When Ni2ZnSi2 (P-3m1) is calculated with r2SCAN meta-GGA, the ΔHf is -0.4 eV per atom.
When Y₃PSe₂ (Immm, orthorhombic) is calculated with r2SCAN meta-GGA, the ΔHf is -2.0 eV per atom.
We ran r2SCAN meta-GGA on Hf₃Se₄ (P6₃/m, hexagonal) and found that its ΔHf is -1.4 eV per atom.
When Fe₄GdB (P6/mmm, hexagonal) is calculated with r2SCAN meta-GGA, the ΔHf is -0.2 eV per atom.
When Cr5Ga (Cmmm) is calculated with r2SCAN meta-GGA, the ΔHf is 0.0 eV per atom.
When ZrTl₂Se₃ (P2₁/m, monoclinic) is calculated with r2SCAN meta-GGA, the ΔHf is -1.1 eV per atom.
We ran r2SCAN meta-GGA on TaPt2 (Cmcm) and found that its ΔHf is -0.8 eV per atom.
When Li4Cr2Si3O10 (C2/c) is calculated with r2SCAN+U, the ΔHf is -2.6 eV per atom.